First-principles data

crystal  space group  case  method  result
Mg15Sc  P-6m2  neutral H interstitial, 48-atom cell  DFT-HSE06  electronic density of states near the Fermi level (within about 0.4 eV) 0.395 states/eV per atom
2H-YCuO2  -  substitutional barium impurity at the yttrium site (Ba_Y), substituted fraction x = 1/8  DFT-r2SCAN  unit-cell edge length a 3.596 Å; c 11.37 Å; mean distance between the dopant and its 6 nearest neighbours 2.569 Å; volume change per atom 3.927 %
RuPdGa2  Fm-3m  neutral gallium antisite on the ruthenium site (Ga_Ru), calculated in a cell of 32 atoms  DFT-r2SCAN  average outward movement of the atoms coordinating the defect site 0.074 Å; maximum host-atom displacement Δr_max 0.074 Å
Co2GaGe2(0001) slab  P-3m1  slab thickness = 18.9 Å  DFT-PBEsol  electronic density of states near the Fermi level (within about 0.2 eV) 0.393 states/eV per atom